Simulation summary

Crystal, Case, Theory, Remark, "E_seg,min (from a bulk W substitutional site, negative if bound) [eV]"
F at a Σ = 19 (116)[1-10] symmetric tilt GB in body-centred cubic W, 1 solute atom per 0.62 nm², r2SCAN, this method missed its lab check, -3.92